Simulation summary

Crystal, Method, Remark, Result
fcc Ag(110)/hexagonal CaAgP(10-10) interface, r2SCAN+rVV10 with HSE06 band edges, this method failed a lab check: a barrier's change between two metals on one substrate, electron barrier 0.112 eV; hole barrier 0.0301 eV
bcc Mo(100)/cubic PbS(100) stack, r2SCAN+rVV10, -, shortest distance across 2.41 Å; interface dipole -0.199 eV
"I4/mmm Rb2HgO2(101) on P42/mnm SnO2(100), fit 3", r2SCAN+rVV10, -, work of separation 0.382 J/m²; shortest distance across 2.99 Å; interface dipole -2.84 eV
Fm-3m GeTe(100) on P-42m AgIn5Se8(001), r2SCAN+rVV10, -, work of separation 0.484 J/m²; shortest distance across 2.99 Å; interface dipole -0.384 eV